Q: What does transition-state theory on HSE06-D3(BJ)//r²SCAN+rVV10 give for the reaction O-H* + Ge2H6 → O-GeH3* + GeH4 on dried non-crystalline SiO2 featuring exposed, strained Si sites and free OH groups at an areal density of 1.4 nm⁻² (1.45 nm² periodic slab, gas held at 10 Pa) (remark: r2SCAN+rVV10 missed its lab check on sticking probabilities; one patch of a glass that a learned potential made; the slab has a lower form; with estimated vibrations)?
A: The base-10 logarithm of the unimolecular rate constant from the adsorbed state in s⁻¹ at 250 °C is -10.4.